First-principles data

Nb3CN2 (I4/mmm, No. 139) by PBEsol -> formation energy -1.03 eV per atom
Mo4TaTi (Amm2, No. 38), Hf substituting for Ti, site fraction 1/6 by PBE -> lattice constant a 4.497 Å, lattice constant b 3.198 Å, lattice constant c 13.59 Å, mean distance from the doped site to its 14 nearest neighbours 2.975 Å, change in volume per atom 0.791 %
SnGeSe2S2, freestanding sheet by PBE+D3(BJ) (remark: doubtful: it includes the strain energy of another functional's geometry) -> energy of mixing from SnGeSe4 and SnGeS4 as such sheets -2.983 meV/atom
ordered InAs0.25P0.75 (P-43m, No. 215), Ge substituting for P, site fraction 1/12 by PET-MAD-S 1.6 (machine-learned potential) -> substitution energy 1.44 eV
Au2NaK5O2 (I4/mmm, No. 139) by MACE-MPA-0 (machine-learned potential) (remark: doubtful: the cell and its end members may not have kept one structure) -> energy of mixing from K3AuO and Na3AuO in the Pm-3m structure -3.279 meV/atom
Bi4Sb4S6Te3Se3 (Pm, No. 6) by PET-OMat-S+D3(BJ) (machine-learned potential) -> formation energy -0.28 eV per atom
W2S3Se (P-3m1), neutral Se-on-S antisite (site 2 of 3), 36-atom cell, from the pure elements by PET-OMat-S (machine-learned potential) (remark: doubtful: it includes the strain energy of another functional's geometry) -> formation energy 0.45 eV
Bi2O2S(101) surface (I4/mmm, No. 139), film thickness 10.9 Å by HSE06+D3(BJ) -> calculated smallest direct gap 2.450 eV
CaH2 (Fm-3m) by LDA -> calculated band gap 0.00 eV
PdPtSi(110) surface (F-43m, No. 216), film thickness 8.1 Å by PBEsol (remark: doubtful: it includes the strain energy of another functional's geometry) -> surface energy 1.56 J/m²
Li4Ge4TaNb3O20 (Pm, No. 6) by PBEsol (remark: doubtful: it includes the strain energy of another functional's geometry) -> energy of mixing from LiGeNbO5 and LiGeTaO5 in the Pnma structure 0.432 meV/atom
MgCdSSe (P3m1), (11-20) surface, 6.2 Å film by r²SCAN -> surface energy 0.47 J/m²
InGaPAs (P3m1), neutral In vacancy (next to 4 As), 32-atom cell by HSE06 -> calculated widest gap near the Fermi level 0.489 eV, calculated gap between filled and empty levels 0.000 eV
RbBiO2 (C2/c), (001) surface, 5.0 Å film by PBEsol (remark: doubtful: it includes the strain energy of another functional's geometry) -> surface energy 0.34 J/m²
zinc-blende HgS(110) surface, film thickness 8.3 Å by r2SCAN+rVV10 (remark: doubtful: it includes the strain energy of another functional's geometry) -> surface energy 0.32 J/m²
PtPdGeSi (Pmn21), (100) surface, 5.4 Å film by PBEsol -> density of states within about 0.2 eV of the Fermi level 0.451 states/eV per atom
In2CO(11-20) surface (R3m, No. 160), film thickness 7.4 Å by r2SCAN+D3(BJ)-ATM (remark: doubtful: it includes the strain energy of another functional's geometry) -> surface energy 1.12 J/m²
zinc-blende Si0.5Ge0.5 (F-43m, No. 216) by GFN1-xTB (tight binding) -> longitudinal speed of sound in a polycrystal 5.971 km/s, transverse speed of sound in a polycrystal 3.299 km/s, elastic Debye temperature 384.1 K
ordered CdS0.5Te0.5 (P3m1, No. 156), neutral S vacancy defect, -0.75% biaxial strain in the (0001) plane of the ordered structure, 36-atom supercell, referenced to the pure elements by PET-OMAD-S (machine-learned potential) -> formation energy 2.54 eV
Cd3Se2Te(110) surface (Cmc21, No. 36), film thickness 13.0 Å by r²SCAN -> surface energy 0.27 J/m²
FeBi2ScO6 (R3, No. 146) by PBEsol (remark: not the ground state) -> largest spin moment on one atom 3.682 μB
AlGa3As3Sb (Cm, No. 8) by PBEsol -> longitudinal speed of sound in a polycrystal 4.838 km/s, transverse speed of sound in a polycrystal 2.761 km/s, elastic Debye temperature 315.1 K
LiF (I4/mmm), under +0.5% of biaxial strain in the (001) plane by HSE06@PBE -> calculated widest gap near the Fermi level 10.97 eV, calculated gap between filled and empty levels 10.97 eV; vs experiment: unstrained LiF (Fm-3m): band gap 13.6 eV (direct)
GeSiO4 (Cmmm), neutral Ge-on-Si antisite, 48-atom cell, from the pure elements by SevenNet-0 (machine-learned potential) -> formation energy 3.04 eV
GeSi2N4(010) surface (P21/m, No. 11), film thickness 5.9 Å by HSE06 -> ionization energy 7.01 eV
Al2In2P3As (Pmm2, No. 25) by PBE -> calculated widest gap near the Fermi level 1.243 eV, calculated gap between filled and empty levels 1.243 eV
PtIr (Pmmn, No. 59), Au substituting for Pt, site fraction 1/16 by PBEsol -> lattice constant a 2.751 Å, lattice constant b 3.860 Å, lattice constant c 5.498 Å, mean distance from the doped site to its 12 nearest neighbours 2.772 Å, change in volume per atom 0.409 %
Sc2Sb2SeTe5 (Cm, No. 8) by MACE-MPA-0+D3(BJ) (machine-learned potential) -> volume 27.2 Å³ per atom
ordered Ge0.4Si0.6 (P-1, No. 2), As substituting for Ge (next to 2 Ge and 2 Si), site fraction 1/16 by r²SCAN -> substitution energy 0.57 eV
GeSb2S2Te2 (R3m, No. 160), freestanding sheet, 1L nanosheet by rev-vdW-DF2 -> calculated band gap 0.17 eV
1T-HfS2, P substituting for S, biaxial ε_∥ = +1.6% on (0001), doping level 1/18 by PBE+D3(BJ) -> substitution energy 2.75 eV
rutile GeO2(101) surface, film thickness 7.3 Å by PBEsol -> surface energy 1.61 J/m²